Crystal & Space group & Functional & Result \\
\hline
rhombohedral BaRhB$_{2}$O$_{6}$ & R$\bar{3}$ & hybrid DFT (HSE06) & size of the largest magnetic moment inside any rhodium atomic sphere 0.56 Bohr magnetons \\
tetragonal PtBa$_{2}$RbO$_{4}$ & I4/mmm & hybrid DFT (HSE06) & size of the largest magnetic moment inside any platinum atomic sphere 0.47 Bohr magnetons \\
KCeP4O12 & P21 & hybrid DFT (HSE06) & size of the largest magnetic moment inside any cerium atomic sphere 0.95 Bohr magnetons \\
trigonal Al$_{2}$MgLa$_{3}$O$_{9}$ & P$\bar{3}$m1 & hybrid DFT (HSE06) & size of the largest magnetic moment inside any oxygen atomic sphere 0.14 Bohr magnetons \\
triclinic AlFeMn$_{2}$O$_{6}$ & P1 & hybrid DFT (HSE06) & size of the largest magnetic moment inside any iron atomic sphere 3.95 Bohr magnetons; size of the largest magnetic moment inside any manganese atomic sphere 3.37 Bohr magnetons; size of the largest magnetic moment inside any oxygen atomic sphere 0.13 Bohr magnetons \\
rhombohedral FeInB$_{2}$O$_{6}$ & R$\bar{3}$ & hybrid DFT (HSE06) & size of the largest magnetic moment inside any iron atomic sphere 4.12 Bohr magnetons \\
Pd12Au3Sb & P4/mmm & hybrid DFT (HSE06) & size of the largest magnetic moment inside any palladium atomic sphere 0.45 Bohr magnetons \\
ZnCoCl4 & C2221 & hybrid DFT (HSE06) & size of the largest magnetic moment inside any cobalt atomic sphere 2.61 Bohr magnetons \\
trigonal MnLaSbO$_{6}$ & P312 & hybrid DFT (HSE06) & size of the largest magnetic moment inside any manganese atomic sphere 2.65 Bohr magnetons \\
Ni6PdO8 & Fm-3m & hybrid DFT (HSE06) & size of the largest magnetic moment inside any nickel atomic sphere 1.69 Bohr magnetons \\
rhombohedral FeZnLa$_{2}$O$_{6}$ & R$\bar{3}$ & hybrid DFT (HSE06) & size of the largest magnetic moment inside any iron atomic sphere 3.62 Bohr magnetons \\
Ba2CrN3 & Cmcm & hybrid DFT (HSE06) & size of the largest magnetic moment inside any chromium atomic sphere 0.73 Bohr magnetons \\